hexagonal In2 La1 Ni4 Sc1 [P$\bar{6}$m2] was studied in DFT-r2SCAN, where its intrinsic resistivity at 300 K equals 26 μΩ cm. Within DFT-r2SCAN, orthorhombic C1 N3 Nb1 Ti3 [Pmm2] is found to have an intrinsic resistivity at 300 K of 25 μΩ cm.